First-principles data

[r²SCAN+rVV10 with HSE06 band edges] Pnnm Pd2B(010) on P4/nmm BaZrN2(001) (remark: this method failed a lab check: a barrier's change between two metals on one substrate): n-type SBH = 0.950 eV, p-type SBH = 1.03 eV
[r²SCAN+rVV10 with HSE06 band edges] orthorhombic TiSi(001) on top of monoclinic HfSe3(001) (remark: this method failed a lab check: a barrier's change between two metals on one substrate): n-type SBH = 0.156 eV, p-type SBH = 0.671 eV
[r²SCAN with HSE06 band edges] Zn/AlGaAs2(110) interface (remark: this method failed a lab check: a barrier's change between two contacts on one III–V crystal; this method failed a lab check: a barrier's change between two nitrides or other such compounds on Si or Ge): n-type SBH = 1.05 eV, p-type SBH = 0.694 eV
[r²SCAN+rVV10 with HSE06 band edges] HfTe2–PtTe2 monolayer interface (remark: this method failed a lab check: a barrier's change between two contacts, against spectra): n-type SBH = 0.838 eV, p-type SBH = -0.187 eV
[r²SCAN+rVV10 with HSE06 band edges] tetragonal Mo2N(101) on top of half-Heusler YPtSb(110) (remark: this method failed a lab check: a barrier's change between two metals on one substrate): n-type SBH = 0.828 eV, p-type SBH = -0.185 eV
[r²SCAN+rVV10 with HSE06 band edges] Fm-3m HoAs(100) on Cmce Ba5Sb4(100) (remark: this method failed a lab check: a barrier's change between two metals on one substrate; 4f levels left out): n-type SBH = 0.0852 eV, p-type SBH = 0.629 eV
[r²SCAN+rVV10 with HSE06 band edges] cubic TiN(100) on top of cubic ZnS(110) (remark: this method failed a lab check: a barrier's change between two metals on one substrate): n-type SBH = 0.694 eV, p-type SBH = 2.71 eV
[r²SCAN+rVV10 with HSE06 band edges] face-centered cubic Pt(111) on top of trigonal CaZn2P2(0001), lattice match 2 (remark: this method failed a lab check: a barrier's change between two metals on one substrate): n-type SBH = 0.836 eV, p-type SBH = 0.660 eV
[r²SCAN+rVV10 with HSE06 band edges] tetragonal V3B2(110) on top of trigonal Nd2O2Se(01-11) (remark: this method failed a lab check: a barrier's change between two metals on one substrate; 4f levels left out): n-type SBH = 0.684 eV, p-type SBH = 2.30 eV
[r²SCAN+rVV10 with HSE06 band edges] face-centered cubic Pt(100) on top of cubic TiPtGe(100) (remark: this method failed a lab check: a barrier's change between two metals on one substrate): n-type SBH = 0.947 eV, p-type SBH = 0.557 eV
[r²SCAN+rVV10 with HSE06 band edges] body-centered cubic Ra(110) on top of orthorhombic Si2N2O(110) (remark: this method failed a lab check: a barrier's change between two metals on one substrate): n-type SBH = 3.12 eV, p-type SBH = 3.53 eV
[r²SCAN+rVV10 with HSE06 band edges] face-centered cubic Pt(100) on top of zircon-type ZrSiO4(110) (remark: this method failed a lab check: a barrier's change between two metals on one substrate): n-type SBH = 2.33 eV, p-type SBH = 4.16 eV
[r²SCAN+rVV10 with HSE06 band edges] Pbcn Mo2C(101) on I41/amd LuVO4(100) (remark: this method failed a lab check: a barrier's change between two metals on one substrate): n-type SBH = 0.501 eV, p-type SBH = 3.92 eV
[r²SCAN with hybrid band edges] a-Si0.8La0.2O1.9/4H-SiC stack (remark: a learned potential made the glass; this method failed a lab check: barrier for electrons): ΔE_c (insulator relative to the semiconductor) = 2.45 eV
[r²SCAN+rVV10 with HSE06 band edges] Fm-3m Pt(100) on R-3m NaInS2(10-14) (remark: this method failed a lab check: a barrier's change between two metals on one substrate): n-type SBH = 0.480 eV, p-type SBH = 2.32 eV
[r²SCAN+rVV10 with HSE06 band edges] hexagonal HfB2(0001) on top of MgAgAs-type HoAuSn(110) (remark: this method failed a lab check: a barrier's change between two metals on one substrate; 4f levels left out): n-type SBH = 0.0695 eV, p-type SBH = -0.0293 eV
[r²SCAN+rVV10 with HSE06 band edges] CuAu-I-type MnPt(101) on top of tetragonal MgF2(101) (remark: this method failed a lab check: a barrier's change between two metals on one substrate): n-type SBH = 3.55 eV, p-type SBH = 6.08 eV
[r²SCAN+rVV10 with HSE06 band edges] monolayer MoSSe (Se side down) on Zr(0001) (remark: the sheet didn't stay whole; this method failed a lab check: a barrier's change between two contacts, against spectra): n-type SBH = 0.679 eV, p-type SBH = 1.27 eV
[r²SCAN+rVV10 with HSE06 band edges] graphite–Sb2Te3 monolayer interface (remark: this method failed a lab check: a barrier's change between two contacts, against spectra): n-type SBH = 0.202 eV, p-type SBH = 0.532 eV
[r²SCAN+rVV10 with HSE06 band edges] Ru(10-11)–PtSe2 monolayer interface (remark: the sheet didn't stay whole; this method failed a lab check: a barrier's change between two contacts, against spectra): n-type SBH = 1.20 eV, p-type SBH = 0.539 eV
[r²SCAN+rVV10 with HSE06 band edges] Fm-3m Pt(110) on Pnma LaAsTe(001) (remark: this method failed a lab check: a barrier's change between two metals on one substrate): n-type SBH = 0.0358 eV, p-type SBH = 0.419 eV
[r²SCAN+rVV10 with HSE06 band edges] face-centered cubic Au(111) on top of tetragonal ZnCN2(110) (remark: this method failed a lab check: a barrier's change between two metals on one substrate): n-type SBH = 3.27 eV, p-type SBH = 1.65 eV
[r²SCAN+rVV10 with HSE06 band edges] Ni(001) deposited on β-gallia-type Al2O3(100): n-type SBH = 2.44 eV; vs lab value: Ni on Al2O3: Schottky barrier for electrons = 3.5 eV (approximate, MOCVD film on GaN, reverse bias -1 V, thermal I-V activation energy)
[r²SCAN+rVV10 with HSE06 band edges] hexagonal AlB2(10-12) on top of orthorhombic As2O5(100) (remark: this method failed a lab check: a barrier's change between two metals on one substrate): n-type SBH = 0.0568 eV, p-type SBH = 3.73 eV
[r²SCAN+rVV10 with HSE06 band edges] Pb(110)–MoTe2 monolayer interface (remark: this method failed a lab check: a barrier's change between two contacts, against spectra): n-type SBH = 0.409 eV, p-type SBH = 0.967 eV
[r²SCAN+rVV10 with HSE06 band edges] Fm-3m TaC(100) on R-3m NaHoS2(10-11) (remark: this method failed a lab check: a barrier's change between two metals on one substrate; 4f levels left out): n-type SBH = 0.645 eV, p-type SBH = 2.47 eV
[r²SCAN+rVV10 with HSE06 band edges] C2/m TiO(001) on P63/mmc CuAlO2(11-20) (remark: this method failed a lab check: a barrier's change between two metals on one substrate): n-type SBH = 1.21 eV, p-type SBH = 2.29 eV
[r²SCAN with HSE06 band edges] TiAl/InP(001) interface (remark: this method failed a lab check: a barrier's change between two contacts on one III–V crystal; this method failed a lab check: a barrier's change between two nitrides or other such compounds on Si or Ge): n-type SBH = 0.150 eV, p-type SBH = 1.19 eV
[r²SCAN+rVV10 with HSE06 band edges] hexagonal Ta5N6(0001) on top of B3 AlSb(111)A, lattice match 2 (remark: this method failed a lab check: a barrier's change between two metals on one substrate): n-type SBH = 0.307 eV, p-type SBH = 1.25 eV
[r²SCAN+rVV10 with HSE06 band edges] Pd(001) deposited on tetragonal zirconia-type ZrO2(101): n-type SBH = 2.24 eV
[r²SCAN+rVV10 with HSE06 band edges] Ti(11-20)–antimonene monolayer interface (remark: the sheet didn't stay whole; this method failed a lab check: a barrier's change between two contacts, against spectra): n-type SBH = 1.24 eV, p-type SBH = 0.230 eV
[r²SCAN+rVV10 with HSE06 band edges] cubic Fe4N(100) on top of PbFCl-type NdSF(001) (remark: this method failed a lab check: a barrier's change between two metals on one substrate; 4f levels left out): n-type SBH = -0.0828 eV, p-type SBH = 2.14 eV